Computed values

With rMS-RPBEl, we obtain for the (100) facet of Fe4YbGe2 in P42/mnm (10.6 Å film) (remark: 4f moments left out) a net magnetization of 0.89 μB per atom.

With r²SCAN, we obtain for SrMnNiGe2 in I-4m2 a net magnetization of 0.67 μB per atom.

Calculations on a thin (11-20)-oriented layer of PtCo3Rh (about 8 Å thick, with Cu for the outermost Rh) with HSE06 yield a net magnetization of 1.43 μB per atom.

With PBEsol, we obtain for the (100) facet of CrP (chromium phosphide) in I41md (10.5 Å film) (remark: doubtful) a net magnetization of 0.09 μB per atom.

With WC, we obtain for Sn4VSe10 in C2/m a net magnetization of 0.07 μB per atom.

Calculations on AuRhMn2Sb2 in P-4m2 with LDA yield a net magnetization of 1.33 μB per atom.

With PBEsol, we obtain for the (100) surface of SrMnRhGe2 in I-4m2 (8.2 Å film) a net magnetization of 0.60 μB per atom.

With PBEsol, we obtain for the (110) surface of TiMnAl2 in P4/mmm (5.9 Å film) a net magnetization of 0.52 μB per atom.

Calculations on the (010) facet of VAgSrTe3 in P21/m (4.2 Å film) with PBEsol yield a net magnetization of 0.33 μB per atom.

With MS0, we obtain for a 2D form of Ga2Mn2Se5 in P-3m1 (2 layers) (remark: not the ground state) a net magnetization of 1.11 μB per atom.

Calculations on the (110) facet of NiPt2CoFe6 in P4mm (7.7 Å film) with HSE06 yield a net magnetization of 2.23 μB per atom.

Calculations on Fe2CuGa3 in P4/mmm with PBEsol yield a net magnetization of 0.14 μB per atom.

Calculations on the (010) facet of NaNiO2 (sodium nickel oxide) in P21/c (13.5 Å film) with r²SCAN yield a net magnetization of 0.25 μB per atom.

Calculations on Sn3VSSe7 in Cm with rVV10 yield a net magnetization of 0.06 μB per atom.

With r²SCAN, we obtain for the (11-20) facet of Al3Cu2Co in P3m1 (6.8 Å film) a net magnetization of 0.24 μB per atom.

Calculations on Co4SiGe in Pmn21 with LDA yield a net magnetization of 0.13 μB per atom.